Calculated properties

interstitial N in a stack of orthorhombic Hf0.5Zr0.5O2 between W(001) electrodes with 6.0 more O per nm², in the electrode's outer plane at interface 1, 7.5×10¹³ per cm² by r²SCAN (remark: one site in one model) → length of the N atom's shortest bond, to W 1.9 Å, Bader charge of the N atom -1.50 e